## Sr₃GeO₅ (I4/mcm, No. 140)
r2SCAN0 results
electronic contribution to the dielectric constant: 3.17
min. optical phonon freq. (Γ point): -43 cm^-1
highest zone-centre phonon wavenumber with the longitudinal-optical (LO) correction: 862 cm^-1

## AuSm₃O₆ (P1̄, No. 2)
DFT-HSE06 results
remark: 4f levels left out
calculated smallest valence-to-conduction band separation at the same k-point: 3.58 eV